Compound, Case, Method, Remark, Result
"wurtzite Al0.75Sc0.25N with carbon and oxygen impurities occupying 4.17% and 4.17% of the anion sublattice, respectively", "stress-free, one quasi-random Al36Sc12C2N44O2 cell, single domain", DFT-LDA, not checked against measurements, elastic stiffness constant C11 326 GPa; elastic stiffness constant C12 163 GPa; elastic stiffness constant C13 133 GPa; elastic stiffness constant C33 216 GPa; elastic stiffness constant C44 107 GPa
low-density amorphous InGaZnO4 (5.53 g/cm³), "In atom (bonded to 5 O at 2.06 to 2.40 Å), defect-free, quenched sample 6", r2SCAN with semicore states, "such values missed their lab check, which had only other elements; a learned potential made the glass", nuclear quadrupole interaction constant C_Q(¹¹⁵In) -348 MHz
beta-Ga2O3, "Ag_Ga defect, on the Ga site with 6 O neighbours at a mean 2.00 Å, net spin 1 μB at charge -1 and 0 μB at charge -2", r2SCAN meta-GGA, such values missed their lab check, "E_rel (q = -1, from the q = -2 geometry) 1.15 eV; S (q = -1, from the q = -2 geometry) 41; effective phonon energy ħΩ in charge state -1, along the -1/-2 configuration coordinate 23 meV; E_rel (q = -2, from the q = -1 geometry) 1.09 eV; S (q = -2, from the q = -1 geometry) 41; effective phonon energy ħΩ in charge state -2, along the -1/-2 configuration coordinate 21 meV"
a-SiO2 slab with 4.1 surface OH per nm², "reaction O-[C4H12NSi]* + Ru(EtCp)2 → O-Ru(EtCp)* + [C4H12NSi]EtCp (Ru(EtCp)2 = bis(ethylcyclopentadienyl)ruthenium) at a full inhibitor layer of bis(dimethylamino)dimethylsilane (bound by SiMe2(NMe2)2 + H* → SiC4H12N* + C2H7N; 2.1 per nm²), less one molecule per cell,, 1.45 nm² cell, gas at 10 Pa", transition-state theory on ωB97M-V//r2SCAN+rVV10, not checked against measurements; a higher saddle may lie on the way; an unconfirmed saddle; one patch of a glass that a learned potential made; the reference layer relaxed to a lower form; the slab has a lower form; with estimated vibrations, "lg(r_net / s⁻¹) per site, competing pathways excluded, T = 150 °C -40.8; lg(r_net / s⁻¹) per site, competing pathways excluded, T = 250 °C -33.7; lg(r_net / s⁻¹) per site, competing pathways excluded, T = 350 °C -28.8"
isolated neutral Sc–Sn diatomic system, "lowest electronic state found, spin-unrestricted", scalar-relativistic r2SCAN, -, net unpaired electron count at an internuclear distance of 0.7 Å 3; net unpaired electron count at an internuclear distance of 0.8 Å 3; net unpaired electron count at an internuclear distance of 0.9 Å 3; net unpaired electron count at an internuclear distance of 1 Å 3; net unpaired electron count at an internuclear distance of 1.1 Å 3; net unpaired electron count at an internuclear distance of 1.2 Å 1
gas-phase dissociation RuCpH(CO)2 → RuCp(CO)2 + H, -, r2SCAN-D4//ωB97X-D3(BJ), not checked against measurements, BDE(0 K) 3.12 eV
reaction Mo((CH3)3CN)2(N(CH3)2)* → Mo((CH3)3CN)2* + N(CH3)2* on Si-terminated tetragonal MoSi2(112), -, r2SCAN+rVV10//rev-vdW-DF2, this method puts whole depositions too far uphill, reaction energy at infinite separation of the adsorbed species -0.84 eV
Ru(EtCp)2 adsorbed on β-Si3N4(0001) with 6.0 NH2 and 6.0 NH per nm², "coverage 0.67 per nm², intact", r2SCAN+rVV10, -, minimum nonbonded H(ads)···H(surf) distance 1.93 Å
isolated neutral Mg–Fe diatomic system, "lowest electronic state found, spin-unrestricted", scalar-relativistic r2SCAN, -, net unpaired electron count at an internuclear distance of 1 Å 2; net unpaired electron count at an internuclear distance of 1.1 Å 2; net unpaired electron count at an internuclear distance of 1.2 Å 2; net unpaired electron count at an internuclear distance of 1.3 Å 2; net unpaired electron count at an internuclear distance of 1.4 Å 2; net unpaired electron count at an internuclear distance of 1.5 Å 4
gas-phase dissociative ionization e⁻ + NiCp(allyl) → NiCp⁺ + allyl + 2 e⁻, -, r2SCAN-D4//ωB97X-D3(BJ), not checked against measurements; the double hybrid and the other functionals disagree, reaction threshold energy from thermochemistry at 0 K 10.11 eV
wet chemical oxidation of the Si-Ge bond in SiGe (cluster model SiF3-GeH3) by HO2⁻ in water, "3 further explicit waters, etchant at 1 mol/L, an alternative to the lowest path found, multistep oxidation", LC-ωPBE-D3(BJ)/SMD//B3LYP-D4, "this method missed its lab check; rough, as a constrained structure stands in for a saddle; ωB97M-V's barriers for Ge and SiGe are far above those from measured etch rates", "effective activation Gibbs energy at 25 °C (maximum rise above the lowest preceding minimum, reactants included) 71.5 kJ mol⁻¹"
aqueous equilibrium [Al(H2O)6]³⁺ + C6H6NO6³⁻ ⇌ [Al(C6H6NO6)(H2O)2] + 4 H2O, "ligand, in any protonation state: nitrilotriacetate", r2SCAN-D4/SMD//B3LYP-D4 with no outer waters, the same calculation in ωB97M-V/SMD missed its lab check; the method's mean absolute error on like measurements is 8.8 log units, decadic logarithm of the complexation constant at 25 °C 44.9